Simulation summary

| Compound | System | Method | Remark | Energy of the pre-reaction complex relative to the gas-phase molecule and the bare glass [eV] |
|---|---|---|---|---|
| a-Nb2O5 | reaction Nb-O + NH3 → Nb-NH2 + H-O of one molecule with one Nb-O bond, attack on Nb bonded to 5 O, cleaving one 1.86 Å bond to O that bridges 2 Nb at 110°, site chosen for low product energy | r2SCAN+rVV10 | not checked against measurements; a learned potential made the glass; other bonds change too; the search is unsure in glasses with a metal; counted from a lower form of the glass | -0.95 |
| organosilicate glass (SiCOH) with one methyl group to three Si (modelled as Si30C10O55H30) | reaction Si-CH3 + HBr → Si-Br + CH4 of one molecule with one Si-CH3 bond, at one 1.83 Å bond picked for a low transition state, with the attacked Si bonded to 3 O and 1 C, and the leaving C to 3 H and 1 Si at angles of 110°, 110° and 112° to the bond | r2SCAN+rVV10 | not checked against measurements; the glass is a bond-switching model | -0.23 |
| borophosphosilicate glass (BPSG) with 3 B and 2 P atoms per 14 Si atoms (Si28B6P4O75 cell) | reaction Si-O + H2S → Si-SH + H-O of one molecule with one Si-O bond, one typical bond, r = 1.62 Å, θ(Si–O–Si) = 136°, nearest neighbors of attacked Si: 4 O, of leaving O: 2 Si | r2SCAN on r2SCAN+rVV10 geometries | not checked against measurements; the glass is a bond-switching model | 0.86 |
| a-ZnSnO3 | reaction Sn-O + NH3 → Sn-NH2 + H-O of one molecule with one Sn-O bond, one representative bond of length 2.03 Å between the attacked Sn (bound to 6 O) and the departing O (bound to 1 Zn and 2 Sn, at 106° and 128° to the bond) | r2SCAN+rVV10 | not checked against measurements; a learned potential made the glass; other bonds change too; the search is unsure in glasses with a metal; the energy may include a settling of the glass | 1.26 |
| a-GeSe2 | reaction Ge-Se + H2O → Ge-OH + H-Se of one molecule with one Ge-Se bond, one typical bond, r = 2.36 Å, θ(Ge–Se–Ge) = 95°, nearest neighbors of attacked Ge: 4 Se, of leaving Se: 2 Ge | r2SCAN+rVV10 | not checked against measurements; a learned potential made the glass | -0.44 |
| glassy SiO2 of low density | reaction Si-O + NH3 → Si-NH2 + H-O of one molecule with one Si-O bond, one scissile bond of 1.63 Å selected for a low-lying transition state, with 4 O around the target Si and 2 Si around the leaving O, whose other bond is at 125° to it | PBE0-D3(BJ) on r2SCAN+rVV10 geometries | not checked against measurements; the glass is a bond-switching model | -0.85 |
| a-Al2SiO5 | reaction Si-O + HCl → Si-Cl + H-O of one molecule with one Si-O bond, one typical bond, r = 1.63 Å, θ(Si–O–Si) = 137°, nearest neighbors of attacked Si: 4 O, of leaving O: 2 Si | r2SCAN+rVV10 | not checked against measurements; a learned potential made the glass; other bonds change too; the search is unsure in glasses with a metal; includes a lasting rearrangement of the glass | 0.27 |
| a-SiBCN containing 8 at.% H (Si28B24N54C8H10 cell) | reaction B-C + CH3OH → B-OCH3 + H-C of one molecule with one B-C bond, one typical bond, r(B–C) = 1.6 Å, CN(attacked B) = 2 N + 1 C, CN(leaving C) = 4 B, θ at C = 108°, 118°, 119° relative to the bond | PBE0-D3(BJ) on r2SCAN+rVV10 geometries | not checked against measurements; the glass is a bond-switching model; this glass's gap and easiest reactions may be those of defects | -0.83 |
| amorphous SiOₓ with x = 1.75 (modelled as Si40O70) | reaction Si-O + HCl → Si-Cl + H-O of one molecule with one Si-O bond, at one 1.63 Å bond picked as typical, with the attacked Si bonded to 4 O, and the leaving O to 2 Si at an angle of 137° to the bond | r2SCAN on r2SCAN+rVV10 geometries | not checked against measurements; the glass is a bond-switching model | 0.02 |
| a-Si2N2O | reaction Si-O + CH3OH → Si-OCH3 + H-O of one molecule with one Si-O bond, a single typical 1.61 Å bond between the attacked Si (bound to 3 O, 1 N) and the leaving O (bound to 2 Si, bond angle 114°) | r2SCAN+rVV10 | not checked against measurements; a learned potential made the glass | 1.48 |
| a-SrTiO3 | reaction Sr-O + NH3 → Sr-NH2 + H-O of one molecule with one Sr-O bond, site picked for a low product: 2.61 Å bond, attacked Sr coordinated by 8 O, leaving O coordinated by 1 Ti and 3 Sr at 87°, 104°, 159° to the bond | rev-vdW-DF2 on r2SCAN+rVV10 geometries | not checked against measurements; a learned potential made the glass; other bonds change too; the search is unsure in glasses with a metal | 0.33 |
| x = 1.5 composition of a-SiOₓ modeled by Si44O66 | reaction Si-O + NH3 → Si-NH2 + H-O of one molecule with one Si-O bond, for a single 1.64 Å bond selected for its low transition-state energy, attacked Si coordinated by 3 O and 1 Si, leaving O by 2 Si, Si–O–Si angle 141° | PBE0-D3(BJ) on r2SCAN+rVV10 geometries | not checked against measurements; the glass is a bond-switching model | -0.49 |
| a-GeS2 | reaction Ge-S + NH3 → Ge-NH2 + H-S of one molecule with one Ge-S bond, one typical bond, r = 2.21 Å, θ(Ge–S–Ge) = 99°, nearest neighbors of attacked Ge: 4 S, of leaving S: 2 Ge | rev-vdW-DF2 on r2SCAN+rVV10 geometries | not checked against measurements; a learned potential made the glass | -0.63 |
| a-MgSiO3 | reaction Mg-O + NH3 → Mg-NH2 + H-O of one molecule with one Mg-O bond, at a representative 2.09 Å Mg–O bond, with the attacked Mg coordinated by 5 O, and the leaving O by 1 Si and 3 Mg at 91°, 95° and 104° to that bond | r2SCAN+rVV10 | not checked against measurements; a learned potential made the glass; other bonds change too; the search is unsure in glasses with a metal | 1.84 |
| F-doped silicon oxide (SiOF) with 7 at.% F (amorphous Si36F8O68 model) | reaction Si-O + H2S → Si-SH + H-O of one molecule with one Si-O bond, one typical bond, r = 1.61 Å, θ(Si–O–Si) = 168°, nearest neighbors of attacked Si: 4 O, of leaving O: 2 Si | PBE0-D3(BJ) on r2SCAN+rVV10 geometries | not checked against measurements; the glass is a bond-switching model | 0.20 |
| a-Zn2SiO4 | reaction Si-O + NH3 → Si-NH2 + H-O of one molecule with one Si-O bond, one site selected for a low-lying product, d(Si–O) = 1.65 Å, attacked Si with 4 O neighbors, leaving O with 1 Si and 2 Zn, ∠ at O = 119° and 123° from this bond | rev-vdW-DF2 on r2SCAN+rVV10 geometries | not checked against measurements; a learned potential made the glass; other bonds change too; the search is unsure in glasses with a metal | 1.50 |
| hydrogenated amorphous silicon carbide (a-SiC:H, 42 at.% H, Si40C44H60 cell) | reaction Si-CH3 + CH3OH → Si-OCH3 + CH4 of one molecule with one Si-CH3 bond, at a representative 1.89 Å Si–C bond, with the attacked Si coordinated by 4 C, and the leaving C by 3 H and 1 Si at 111°, 111° and 112° to that bond | PBE0-D3(BJ) on r2SCAN+rVV10 geometries | not checked against measurements; the glass is a bond-switching model | 0.44 |
| a-SiOCN containing 11 at.% H (Si40O40N18C10H14 cell) | reaction Si-C + HBr → Si-Br + H-C of one molecule with one Si-C bond, d(Si–C) = 1.98 Å, bond selected for a low-lying TS and product, attacked Si bonded to 2 O + 1 N + 1 C, leaving C bonded to 2 H + 2 Si, angles 97°, 109°, 140° to the bond | r2SCAN on r2SCAN+rVV10 geometries | not checked against measurements; the glass is a bond-switching model | -0.28 |
| Si-rich hydrogenated amorphous silicon nitride (a-SiN:H, 13 at.% H, Si52N56H16 supercell) | reaction Si-Si + NH3 → Si-NH2 + H-Si of one molecule with one Si-Si bond, one typical site, d(Si–Si) = 2.36 Å, attacked Si coordination 1 H + 2 N + 1 Si, leaving Si coordination 3 N + 1 Si, angles to the bond at the leaving atom 104°, 107°, 116° | r2SCAN+rVV10 | not checked against measurements; the glass is a bond-switching model | 0.95 |
| a-SnO2 | reaction Sn-O + H2O → Sn-OH + H-O of one molecule with one Sn-O bond, attack on Sn bonded to 5 O, cleaving one 1.97 Å bond to O that bridges 2 Sn at 142°, site chosen for low product energy | r2SCAN on r2SCAN+rVV10 geometries | not checked against measurements; a learned potential made the glass; other bonds change too; the search is unsure in glasses with a metal | -0.54 |
| amorphous HfSiO4 | reaction Si-O + CH3OH → Si-OCH3 + H-O of one molecule with one Si-O bond, at one 1.66 Å bond picked as typical, with the attacked Si bonded to 4 O, and the leaving O to 1 Si and 2 Hf at angles of 100° and 101° to the bond | PBE0-D3(BJ) on r2SCAN+rVV10 geometries | not checked against measurements; a learned potential made the glass; other bonds change too; the search is unsure in glasses with a metal | -0.41 |
| amorphous InGaZnO4 | reaction Ga-O + H2O → Ga-OH + H-O of one molecule with one Ga-O bond, at one 1.91 Å bond picked for a low transition state, with the attacked Ga bonded to 5 O, and the leaving O to 2 Ga and 1 In at angles of 104° and 105° to the bond | r2SCAN on r2SCAN+rVV10 geometries | not checked against measurements; a learned potential made the glass; other bonds change too; the search is unsure in glasses with a metal | -0.93 |
| a-LaAlO3 | reaction Al-O + H2 → Al-H + H-O of one molecule with one Al-O bond, at a 1.76 Å scissile bond chosen as representative, where the attacked aluminum has 4 O ligands and the leaving oxygen binds 2 Al and 1 La at 113° and 125° to the bond | rev-vdW-DF2 on r2SCAN+rVV10 geometries | not checked against measurements; a learned potential made the glass; other bonds change too; the search is unsure in glasses with a metal | 1.01 |
| hydrogenated amorphous silicon, with 10% H (modelled as H12Si108) | reaction Si-H + HCl → Si-Cl + H2 of one molecule with one Si-H bond, at one 1.5 Å bond picked for a low product, with the attacked Si bonded to 1 H and 3 Si, and the leaving H to 1 Si | rev-vdW-DF2 on r2SCAN+rVV10 geometries | not checked against measurements; a learned potential made the glass; some cells of the glass have a lower form | 0.15 |